First-principles data

crystal & space group & functional & volume per atom [Å3/atom] \\
\hline
TmPtGa₅ & #123 & DFT-r2SCAN & 18.0 \\